Calculated properties

Formula  Space group  System  Functional  Remark  Result
ScInN2  R3m  -  HSE06  -  computed band gap 1.93 eV
MoSnO<sub>4</sub>  #198  (001) in-plane biaxial strain of +3%  mTASK  -  computed E<sub>g</sub>^dir 3.795 eV
BaAgAuSe<sub>2</sub>  #67  -  r2SCAN  -  enthalpy of formation -1.01 eV atom⁻¹
TiCo2Al2  I4/mmm  -  PBEsol  -  atomic volume 13.0 A^3/atom
SnSi4  R-3m  on the lattice of GeSi4  HSE06  doubtful  computed E<sub>g</sub>^dir 1.010 eV
Ba<sub>4</sub>BiCl<sub>5</sub>  #71  -  PBEsol  -  isotropic shear modulus μ (Hill approximation) 11.69 GPa; Young's modulus E in the Hill approximation 30.55 GPa; VRH Poisson's ratio 0.306; polycrystalline P-wave velocity 3.155 km s⁻¹; v<sub>t</sub> (polycrystal) 1.667 km s⁻¹
Ti<sub>2</sub>MoAl  #225  -  SCAN  -  density of states within about 0.2 eV of the Fermi energy 0.645 states/eV per atom; average Fermi velocity 3.234 10⁵ m/s
Sr<sub>3</sub>Au<sub>2</sub>Mg<sub>2</sub>P<sub>4</sub>  #164  -  PET-OMAD-S (machine-learned potential)  -  incompressibility 61 GPa